DFT results

[PBE] WC-type tungsten mononitride: density of states within about 0.2 eV of the Fermi level = 0.515 states/eV per atom, mean Fermi velocity = 7.066 10⁵ m/s
[PBE] LaPt₂GeSi, (010)-oriented film, about 11 Å thick ({100} on the underlying tetragonal axes), with Sc for the outermost La: density of states within about 0.2 eV of the Fermi level = 0.522 states/eV per atom
[r²SCAN] tetragonal Ni₃Zn₂Ga(1 1 0) [P4/mmm], 5.9 Å film: density of states within about 0.2 eV of the Fermi level = 0.548 states/eV per atom
[PBE] tetragonal ordered Zr₀.₅Ti₀.₅N(1 1 0) [P4/mmm], 6.6 Å film: density of states within about 0.2 eV of the Fermi level = 0.433 states/eV per atom
[MS2] TiGeSi, (010)-oriented film, about 8 Å thick (on the ordered crystal's own axes), with Ta for the outermost Ge: density of states within about 0.2 eV of the Fermi level = 0.677 states/eV per atom
[PBEsol] K [Im-3m], (110) surface, 18.7 Å film: density of states within about 0.2 eV of the Fermi level = 0.879 states/eV per atom
[r²SCAN] FeB-type YPt(0 0 1) [Pnma], 11.0 Å film (remark: doubtful: the k-mesh, or the interpolation on it, may be too coarse): density of states within about 0.2 eV of the Fermi level = 0.480 states/eV per atom
[LDA] rhombohedral TlGaSeTe [R3m]: density of states within about 0.2 eV of the Fermi level = 0.127 states/eV per atom